First-principles data

Pca2₁ ZrO2 with 6.25% In on cation sites, compensated by vacancies on 1.56% of O sites, biaxially strained (+2%) (001) film, single Zr30In2O63 SQS, coherent polarization reversal by exchange of the polar and nonpolar spacer layers | r2SCAN+rVV10 (remark: not checked against measurements; the path passes a structure below both polar states; the band's highest image may be no saddle) | polarization switching barrier: 23.1 meV per formula unit
beryllium- and zirconium-codoped wurtzite GaN, with 25% and 25% of cation sites occupied, respectively, zero stress, single Ga24Be12Zr12N48 SQS, lowest-energy unconstrained switching path found, 48 f.u. reversed | r2SCAN+rVV10 (remark: not checked against measurements) | polarization switching barrier: 63.9 meV per formula unit
Pca2₁ Hf0.25Zr0.75O2 with 3.12% Mg on cation sites, compensated by vacancies on 1.56% of O sites, σ = 0, one Zr24Hf7MgO63 SQS supercell, coherent polarization reversal with polar/spacer layer exchange | HSE06 on r2SCAN+rVV10 geometries (remark: not checked against measurements) | polarization switching barrier: 45.7 meV per formula unit
Pca2₁ HfO2 with 6.25% Lu on cation sites, compensated by vacancies on 1.56% of O sites, (111) thin film, in-plane biaxial strain 0%, one Hf30Lu2O63 quasirandom supercell, homogeneous ferroelectric switching with the path passing through the tetragonal polymorph | GGA-PBEsol (remark: not checked against measurements) | polarization switching barrier: 63.6 meV per formula unit | energy of the polarization-reversed state with respect to the starting state, for a fixed dopant arrangement: 10.4 meV per formula unit | c-axis spontaneous polarization, half the polarization change on switching: 50.1 μC cm⁻²